DFT results

At the HSE06 level, a 2D form of CaI2 shows a calculated lowest direct bandgap of 5.684 eV.
According to LDA, ordered Ga0.25Al0.75As0.75Sb0.25 (Cm) (sheared by +4.5% between the [001] and [010] axes) has a calculated lowest direct bandgap of 0.917 eV.